DFT results

Y2Sc2InN5 in C2/m by DFT-PBEsol (remark: without LO-TO splitting) => highest Γ-point phonon frequency 588 cm-1